With DFT (r2SCAN), we obtain for monoclinic Pd2WTiSi2 (space group P21/m) (constrained to the TiWNi2Si2 lattice) an optical reflectance for 589 nm light of 52.35 %, a real part of the complex refractive index at 589 nm of 3.768, an extinction coefficient k at 589 nm of 2.983, a real part of the complex refractive index at 193 nm of 2.114 and an extinction coefficient k at 193 nm of 2.006.
Calculations on hexagonal Al3Cu (space group P63/mmc) (constrained to the RhAl3 lattice) with DFT (r2SCAN) yield an optical reflectance for 589 nm light of 85.67 %, a real part of the complex refractive index at 589 nm of 1.514, an extinction coefficient k at 589 nm of 5.995, a real part of the complex refractive index at 193 nm of 0.592 and an extinction coefficient k at 193 nm of 2.144.
Experiment gives ZnSe (F-43m) a refractive index of 2.42 (at 7000 nm). With G0W0+BSE, we obtain for ZnSe (space group I-43m) an optical reflectance for 589 nm light of 17.71 % and a real part of the complex refractive index at 589 nm of 2.453.
With r2SCAN+rVV10, we obtain for trigonal InCuAl2O5 (space group P3m1) an optical reflectance for 589 nm light of 14.09 %, a real part of the complex refractive index at 589 nm of 2.046, an extinction coefficient k at 589 nm of 0.498, a real part of the complex refractive index at 193 nm of 2.027 and an extinction coefficient k at 193 nm of 0.415.
With Hartree-Fock, we obtain for tetragonal YbFCl (space group P4/nmm) an optical reflectance for 589 nm light of 4.257 %, a real part of the complex refractive index at 589 nm of 1.520, an extinction coefficient k at 589 nm of 0.000, a real part of the complex refractive index at 193 nm of 1.558 and an extinction coefficient k at 193 nm of 0.000.
With DFT (r2SCAN), we obtain for cubic Cu3SrO4 (space group Pm-3n) (constrained to the CaCu3O4 lattice) an optical reflectance for 589 nm light of 22.63 %, a real part of the complex refractive index at 589 nm of 1.616, an extinction coefficient k at 589 nm of 1.229, a real part of the complex refractive index at 193 nm of 1.225 and an extinction coefficient k at 193 nm of 1.019.
Calculations on NbCu8 (space group I4/mmm) with DFT (r2SCAN) yield an optical reflectance for 589 nm light of 48.67 %, a real part of the complex refractive index at 589 nm of 3.089, an extinction coefficient k at 589 nm of 2.711, a real part of the complex refractive index at 193 nm of 1.098 and an extinction coefficient k at 193 nm of 2.003.
Calculations on trigonal Al2GaN2As (space group P3m1) with DFT-PBEsol yield an optical reflectance for 589 nm light of 14.90 %, a real part of the complex refractive index at 589 nm of 2.161, an extinction coefficient k at 589 nm of 0.407, a real part of the complex refractive index at 193 nm of 2.152 and an extinction coefficient k at 193 nm of 2.091.
With DFT (r2SCAN), we obtain for tetragonal AgHf (space group P4/nmm) (+0.75% shear, axes [100] and [001]) an optical reflectance for 589 nm light of 55.15 %, a real part of the complex refractive index at 589 nm of 3.826, an extinction coefficient k at 589 nm of 3.291, a real part of the complex refractive index at 193 nm of 1.776 and an extinction coefficient k at 193 nm of 1.788.
Calculations on tetragonal perovskite strontium tin oxide (-2.4% strain applied along the [110] axis) with HSE06+BSE yield an optical reflectance for 589 nm light of 11.55 % and a real part of the complex refractive index at 589 nm of 2.030.
Calculations on SrBPO5 (space group P3221) (on the lattice of BaBPO5) with HSE06+BSE yield an optical reflectance for 589 nm light of 6.637 % and a real part of the complex refractive index at 589 nm of 1.694.
With WC, we obtain for tetragonal GaCr2 (space group I4/mcm) an optical reflectance for 589 nm light of 61.03 %, a real part of the complex refractive index at 589 nm of 4.027, an extinction coefficient k at 589 nm of 4.008, a real part of the complex refractive index at 193 nm of 2.171 and an extinction coefficient k at 193 nm of 2.241.
Calculations on Zr3S2SeTe3 (space group R3) with r2SCAN+D3(BJ) yield an optical reflectance for 589 nm light of 37.59 %, a real part of the complex refractive index at 589 nm of 2.137, an extinction coefficient k at 589 nm of 1.964, a real part of the complex refractive index at 193 nm of 1.546 and an extinction coefficient k at 193 nm of 1.482.
Calculations on MnP-type MoAs (space group Pnma) with MGGAC yield an optical reflectance for 589 nm light of 46.40 %, a real part of the complex refractive index at 589 nm of 3.194, an extinction coefficient k at 589 nm of 2.499, a real part of the complex refractive index at 193 nm of 2.092 and an extinction coefficient k at 193 nm of 2.617.
Calculations on V5Ru4Pt (space group P4/mmm) (on the lattice of V5Ru4Co) with DFT-PBEsol yield an optical reflectance for 589 nm light of 63.92 %, a real part of the complex refractive index at 589 nm of 5.077, an extinction coefficient k at 589 nm of 4.400, a real part of the complex refractive index at 193 nm of 0.949 and an extinction coefficient k at 193 nm of 2.871.
Calculations on rhombohedral Sn2STe (space group R-3m) with DFT (LDA) yield an optical reflectance for 589 nm light of 68.41 %, a real part of the complex refractive index at 589 nm of 4.078, an extinction coefficient k at 589 nm of 5.084, a real part of the complex refractive index at 193 nm of 1.259 and an extinction coefficient k at 193 nm of 1.696.